rev-vdW-DF2//r2SCAN+rVV10 run on a-HfO2 (6.7 OH/nm²), reaction O-H* + InCp → O-In* + CpH (InCp = (cyclopentadienyl)indium), A = 1.19 nm² per cell (remark: r2SCAN+rVV10 missed its lab check on barriers; one patch of a glass that a learned potential made) finished: E_a from the adsorbed state = 0.71 eV, transition-state energy referenced to the reactants at infinite separation = 0.00 eV
r2SCAN+rVV10 run on clean (100) surface of TiN, reaction MoCl5 → MoCl4* + Cl* at a full inhibitor layer of benzoic acid (bound by PhCOOH → C7H5O2* + ½ H2; 5.6 per nm²), A = 1.78 nm² per cell (remark: not checked against measurements; a surface atom is drawn up, over an unknown barrier; from a constrained structure, not a true saddle; the adsorbed precursor is ionized, so this holds only at about one per cell) finished: E_a from the adsorbed state = 5.83 eV